Simulation summary

| Compound | Symmetry | Case | Functional | Remark | Result |
|---|---|---|---|---|---|
| clean m-HfO2(001) | - | etch step SF4(g) → F (on 1 Hf) + F (on 2 Hf) + SF2 (on 1 O) (SF4 breaking its S-F bond), 1.06 nm² surface cell | r2SCAN+rVV10 | not checked against measurements; no saddle was found; the surface is metastable, as it has a lower form | activation barrier (from the start of the path) 0.00 eV |
| Ti(NH2)Br3 adsorbed on TiN(100) exposing both N and Ti atoms | - | - | rev-vdW-DF2 | - | N-H bond length within the adsorbate 1.02 Å |
| c-silicon | - | Zn at a substitutional site neighboring Ni in an interstitial position, M_tot = 2 μ_B at q = 0, M_tot = 1 μ_B at q = -1 | DFT (r2SCAN) | the spin is unsure; from an extrapolated curve; such barriers missed their lab check, and real ones can be far lower | classical capture barrier from the configuration-coordinate curves (electron capture at charge 0) 0.10 eV; classical capture barrier from the configuration-coordinate curves (hole capture at charge -1) 0.80 eV |
| HfZrO4 | Cmmm | Cr on Hf's site, with the pure elements as reservoirs | hybrid DFT (HSE06) | a hybrid suits this metal reservoir poorly; not checked against measurements | formation energy with Fermi level in mid gap 4.73 eV; most stable charge with Fermi level in mid gap -1 e; formation energy with Fermi level at valence band top (charge +2) 4.99 eV; formation energy with Fermi level at valence band top (charge +1) 5.44 eV; formation energy with Fermi level at valence band top (charge 0) 6.16 eV; formation energy with Fermi level at valence band top (charge -1) 7.39 eV |
| CH3 adsorbed on θ-CuAl2(001) with Al termination | - | - | rev-vdW-DF2 | this method missed its lab check on binding energies | harmonic free energy of adsorption at 10 Pa (200 °C) -1.12 eV; harmonic free energy of adsorption at 10 Pa (300 °C) -0.90 eV; harmonic free energy of adsorption at 10 Pa (400 °C) -0.68 eV |
| wurtzite zinc oxide | - | Mg incorporated on the Zn sublattice neighboring a Zn vacancy, +1 charge state, S = 3/2, symmetry close to Cs | hybrid DFT (HSE06) | - | net spin on all the Mg atoms 0.00 electrons; net spin on all the O atoms 2.95 electrons; net spin on all the Zn atoms 0.06 electrons |
| single Y atom on freestanding pristine hexagonal bilayer SiO2 | - | as adsorbed | r2SCAN+rVV10 | - | Bader charge of Y 1.02 e; Hirshfeld moment of Y 0.14 μB; net spin moment 1 μB; shortest Y-O distance 2.52 Å |
| α-quartz SiO2 | P3221 | Be on Si's site | r2SCAN with HSE06 band edges + a polaron self-interaction correction | an unsure finite-size correction; the host's gap may be too narrow; the carriers probably lie mostly on the host's atoms | transition level above valence band (-1/-2) 4.49 eV; transition level below conduction band (-1/-2) 3.30 eV |
| orthorhombic Pbca (antipolar) Hf0.5Zr0.5O2 doped with Y at a 6.25% cation-site fraction and O-deficient through 1.56% compensating and 3.12% uncompensated O-site vacancies | - | cell and ions relaxed to zero stress, single Hf15Zr15Y2O61 SQS cell | DFT (r2SCAN) | not checked against measurements | energy relative to the polar Pca21 phase -9.0 meV per formula unit |
| the gas-phase dissociation GeCl(OH) → Ge(OH) + Cl | - | - | PBE0-D3(BJ)//ωB97X-D3(BJ) | not checked against measurements | bond dissociation energy at 0 K 4.28 eV |
| self-trapped hole center in the peroxide configuration (q = +2) in amorphous In-Ga-Zn oxide (1:4:1 cation ratio) | - | on atoms within a few Å of an O site at the top of the valence band, originally bonded to Ga at 1.86 Å, Zn at 2.01 Å, Zn at 2.03 Å, Zn at 2.19 Å, Fermi level at the conduction band minimum, against the perfect film | hybrid DFT (HSE06) | a learned potential made the glass; not checked against measurements, and a related check on crystals missed; one site in one model | formation energy (charge +2) 4.08 eV |
| polar orthorhombic (Pca21) HfO2 with Co on 3.12% of the cation sites and compensating vacancies on 1.56% of the O sites | - | stress-free, one quasi-random Hf31CoO63 cell, uniform polarization reversal with oxygen crossing the cation planes, through Pbcm | DFT (r2SCAN) | not checked against measurements | switching barrier 171.1 meV per formula unit; energy of the reversed state relative to the start, with the dopants left in place 0.0 meV per formula unit; spontaneous polarization (half the charge switched along c) 68.0 μC/cm² |